Calculated properties

| crystal | system | theory | remark | formation energy of the 0 charge state from the as-built neutral site [eV] |
|---|---|---|---|---|
| regular Hf atom (as a self-trapping site) near the interface of HfO2/SiO2 on Si(001) | 0.7 Å into the amorphous SiO2 from interface 2, the first interface of SiO2 with HfO2, at a site bonded to 5 O, Fermi level at the VBM of Si | HISS | one site in one model; not checked against measurements | 0.00 |
| regular Al atom (as a self-trapping site) near the interface of amorphous Al2O3 on amorphous InGaZn4O7 | 3.7 Å into the amorphous Al2O3 from interface 2, at a site bonded to 4 O, Fermi level at the VBM of amorphous InGaZn4O7 | HISS | one site in one model; not checked against measurements | 0.00 |